Calculated properties

When monoclinic YZnInTe$_3$ in P2$_1$/m is calculated with r2SCAN+rVV10 shifted to the HSE06 gap, the n$_∞$ is 3.10, the electronic dielectric constant is 9.59, the n at 589 nm is 3.63, the optical birefringence (λ → ∞) is 0.064, the birefringence value (Δn) at λ = 589 nm is 0.081 and the photon energy hν at the 1 per micron onset of direct absorption is 1.46 eV.
When monoclinic Sr$_2$MgPuO$_6$ in P2$_1$/c is calculated with r2SCAN shifted to the HSE06 gap + SOC, the n$_∞$ is 1.95, the electronic dielectric constant is 3.80, the n at 589 nm is 1.99, the optical birefringence (λ → ∞) is 0.012, the birefringence value (Δn) at λ = 589 nm is 0.013 and the Abbe no. is 37.
When LuAl3(BO3)4 in R32 is calculated with r2SCAN shifted to the HSE06 gap, the n$_∞$ is 1.72, the electronic dielectric constant is 2.96, the n at 589 nm is 1.73, the optical birefringence (λ → ∞) is 0.059, the birefringence value (Δn) at λ = 589 nm is 0.061 and the Abbe no. is 81.
We ran r2SCAN+rVV10 shifted to the HSE06 gap on Sr3BiN in Pm-3m and found that its n$_∞$ is 2.93, its electronic dielectric constant is 8.60, its n at 589 nm is 3.57, its photon energy hν at the 1 per micron onset of direct absorption is 0.97 eV, its theoretical optical absorption onset relative to E$_g$ is 0.05 eV and its photon energy hν at the 10 per micron onset of direct absorption is 2.06 eV.
When orthorhombic Rb$_2$TlCl$_3$ in Immm is calculated with r2SCAN+rVV10 shifted to the HSE06 gap, the n$_∞$ is 1.72, the electronic dielectric constant is 2.97, the n at 589 nm is 1.76, the optical birefringence (λ → ∞) is 0.022, the birefringence value (Δn) at λ = 589 nm is 0.029 and the Abbe no. is 27.
We ran r2SCAN shifted to the HSE06 gap + SOC on orthorhombic Ba$_2$SrTe$_3$ in Immm and found that its n$_∞$ is 2.33, its electronic dielectric constant is 5.43, its n at 589 nm is 2.54, its optical birefringence (λ → ∞) is 0.003, its birefringence value (Δn) at λ = 589 nm is 0.007 and its photon energy hν at the 1 per micron onset of direct absorption is 2.55 eV.
When monoclinic Li$_4$InTaO$_6$ in C2 is calculated with r2SCAN shifted to the HSE06 gap, the n$_∞$ is 1.91, the electronic dielectric constant is 3.64, the n at 589 nm is 1.94, the optical birefringence (λ → ∞) is 0.058, the birefringence value (Δn) at λ = 589 nm is 0.064 and the Abbe no. is 38.
When trigonal scandium oxysulfide in P-3m1 is calculated with r2SCAN shifted to the HSE06 gap, the n$_∞$ is 2.36, the electronic dielectric constant is 5.57, the n at 589 nm is 2.46, the optical birefringence (λ → ∞) is 0.021, the birefringence value (Δn) at λ = 589 nm is 0.019 and the Abbe no. is 19.
When monoclinic C$_8$H$_5$NO$_3$ in P2$_1$/c is calculated with r2SCAN+rVV10 shifted to the HSE06 gap, the n$_∞$ is 1.85, the electronic dielectric constant is 3.41, the n at 589 nm is 1.95, the optical birefringence (λ → ∞) is 0.521, the birefringence value (Δn) at λ = 589 nm is 0.653 and the Abbe no. is 8.0.
We ran r2SCAN+rVV10 shifted to the HSE06 gap on rhombohedral ordered K$_{0.5}$Na$_{0.5}$CaCl$_3$ in R3 and found that its n$_∞$ is 1.62, its electronic dielectric constant is 2.62, its n at 589 nm is 1.64, its optical birefringence (λ → ∞) is 0.005, its birefringence value (Δn) at λ = 589 nm is 0.006 and its Abbe no. is 47.
When rhombohedral ordered Cs$_{0.625}$Rb$_{0.375}$Br in R-3m is calculated with r2SCAN+rVV10 shifted to the HSE06 gap, the n$_∞$ is 1.61, the electronic dielectric constant is 2.61, the n at 589 nm is 1.64, the optical birefringence (λ → ∞) is 0.001, the birefringence value (Δn) at λ = 589 nm is 0.001 and the Abbe no. is 38.
When TlBrO4 in Pnma is calculated with r2SCAN shifted to the HSE06 gap, the n$_∞$ is 1.84, the electronic dielectric constant is 3.38, the n at 589 nm is 1.87, the optical birefringence (λ → ∞) is 0.030, the birefringence value (Δn) at λ = 589 nm is 0.034 and the Abbe no. is 33.
We ran r2SCAN+rVV10 shifted to the HSE06 gap on C18H13Br3N2O in P-1 and found that its n$_∞$ is 1.86, its electronic dielectric constant is 3.47, its n at 589 nm is 1.93, its optical birefringence (λ → ∞) is 0.409, its birefringence value (Δn) at λ = 589 nm is 0.496 and its Abbe no. is 15.
When YTa3O9 in P21/m is calculated with r2SCAN shifted to the HSE06 gap, the n$_∞$ is 2.12, the electronic dielectric constant is 4.51, the n at 589 nm is 2.18, the optical birefringence (λ → ∞) is 0.076, the birefringence value (Δn) at λ = 589 nm is 0.089 and the Abbe no. is 30.
When tetragonal ordered MgSe$_{0.2}$S$_{0.8}$ in I4/mmm is calculated with r2SCAN shifted to the HSE06 gap, the n$_∞$ is 2.27, the electronic dielectric constant is 5.13, the n at 589 nm is 2.34, the optical birefringence (λ → ∞) is 0.002, the birefringence value (Δn) at λ = 589 nm is 0.002 and the Abbe no. is 23.
When monoclinic Sr$_2$CoF$_6$ in P2$_1$/c is calculated with r2SCAN+U shifted to the HSE06 gap, the n$_∞$ is 1.49, the electronic dielectric constant is 2.21, the n at 589 nm is 1.50, the optical birefringence (λ → ∞) is 0.022, the birefringence value (Δn) at λ = 589 nm is 0.023 and the Abbe no. is 90.